Simulation summary

With HSE06, we obtain for oxygen vacancy near the a-La2O3/a-SiO2 interface (5.8 Å into the amorphous La2O3 from interface 2, at a site bonded to 3 La) (remark: one site in one model; the glass itself may hold the carrier; this method missed its lab check) a vertical level above valence band of amorphous La2O3 (charge 0 to +1) of 3.50 eV, a relaxation energy after the vertical transition (charge 0 to +1) of 0.75 eV and a mass-weighted displacement ΔQ between the charge states (+1/0) of 4.7 amu^½ Å.